Computed values

compound; case; method; remark; result
Pd solute atom at a CSL interface of Mo(110) and Ru(0001); on the most compressed Mo site, 1 solute/1.05 nm², 15:16 surface cells, twisted by 24.7°, Ru strained by 3% and 0.9% in plane; r²SCAN; "not checked against measurements; an idealized interface, with no sites tried inside the Ru"; E_seg vs. substitutional solute in bulk Mo (E_seg < 0: segregation favored) -0.32 eV
Y at the Σ17 (530)[001] symmetric tilt grain boundary in bcc Mo; substituting for Mo 1.9 Å from the boundary plane, one solute atom per 0.87 nm²; r²SCAN; this method missed its lab check; E_seg vs. substitutional solute in bulk Mo (E_seg < 0: segregation favored) -1.18 eV
Co at the coincidence interface of Mo(110) with Ti(0001); one solute atom per 1.05 nm², matched at 15:14 surface cells, rotated by 0.4°, Ti strained by 1.4% and -0.6%; PBEsol; "not checked against measurements; an idealized interface, with no sites tried inside the Ti; the partner has distorted"; energy change on moving the solute from a substitutional site in bulk Mo to the most stable segregation site -2.32 eV
In at the Mo(110)/TiN(001) coincidence interface; on the highest-compression Mo site, 1 solute per 0.84 nm², 12:10 surface-cell ratio, 26.2° in-plane rotation, TiN under -1.9% and -4.1% strain; r²SCAN; "not checked against measurements; an idealized interface, with no sites tried inside the TiN"; E_seg vs. substitutional solute in bulk Mo (E_seg < 0: segregation favored) 0.00 eV
W at the coincidence interface of Mo(110) with two sheets of graphene; substituting on the most compressed Mo site, one solute atom per 1.12 nm², matched at 16:22 surface cells, rotated by 6.2°, graphene strained by -0.1% and -2.6%; r2SCAN+rVV10; "not checked against measurements; an idealized interface, with no sites tried inside the graphene"; E_seg vs. substitutional solute in bulk Mo (E_seg < 0: segregation favored) 0.33 eV